Calculated properties

Calculations on Co5Ir4 (space group Cmcm) with r2SCAN meta-GGA yield a K_0 of 269 GPa.
Calculations on MgCoGaO4 (space group Imma) with r2SCAN meta-GGA yield a K_0 of 208 GPa.
Calculations on Ga27As26N (space group P1) with r2SCAN meta-GGA yield a K_0 of 74 GPa.
With r2SCAN meta-GGA, we obtain for Ni8Cu3In4Sn4 (space group Amm2) a K_0 of 128 GPa.
Calculations on Zr36Au16C18PS (space group Pm) with r2SCAN meta-GGA yield a K_0 of 156 GPa.
With r2SCAN meta-GGA, we obtain for Au4GeAs7 (space group P1) a K_0 of 56 GPa.
Calculations on ordered Cd0.5Zn0.5Te0.5Se0.5 (space group R3m) with r2SCAN+rVV10 yield a K_0 of 53 GPa.
Calculations on Ta7TlTe2 (space group P4/mmm) with r2SCAN+rVV10 yield a K_0 of 68 GPa.